DFT results

Task: estimate the r2SCAN result for an O atom (bonded to 2 In and 1 Ga; 1.74 Å from the defect) at interstitial H (charge +1; as a hydroxyl; nearest metals In at 2.5 Å, Ga at 2.6 Å, Ga at 2.7 Å, Zn at 2.7 Å and In at 3.0 Å) in amorphous InGaZnO4 (remark: not checked against measurements; a learned potential made the glass; without the cell's charged background, about 0.2 eV higher per unit of positive charge; with the core hole its sign may differ).
Answer: initial-state chemical shift of the O 1s binding energy from its mean in the defect-free film 0.45 eV and initial-state ΔBE(O 1s) vs. the same atom without the defect 0.37 eV